Simulation summary

PBEsol ΔSCF on r2SCAN+rVV10 geometries run on pristine NiSi(010) in the Pnma setting with b as the smallest lattice parameter, surface Ni atom (bonded to 3 Si, and to Si of the adsorbate; 0.1 Å below the adsorbate-free surface's top heavy atom) beside intact adsorbed SiH2, coverage 0.89 per nm² (remark: its lab check passed, but had no case like this; the thin slab distorts; the surface is metastable, as it has a lower form; its calibration, in a metal, may not carry over; at best metastable, as a reacted form is lower; a bond of the surface opens) finished: Ni 2p3/2 core-level binding energy relative to EF (calibrated against one experimental peak) = 853.00 eV